Compound, System, Functional, Remark, Quadrupole coupling eQVzz/h of ⁶⁹Ga [MHz], Net spin on the atom (in its Voronoi cell) [electrons]
GaN, "nearest-neighbor F_N–Zn_Ga pair, charge 0, spin 1/2, about C1 symmetry, nucleus: Ga with 4 N at 1.94 to 1.95 Å, 3.15 Å from the atom with the most spin", DD-PBE0 on HSE06 geometries, this charge is never the stable one, 2.35, 0.010